DFT results

Formula  Space group  Functional  Remark  Formation energy referenced to the Imm2 phases of InGa4P4Sb and InGa4N4Sb [meV per atom]
InGa4P2N2Sb  Imm2  WC  doubtful: it includes the strain energy of another functional's geometry  115.0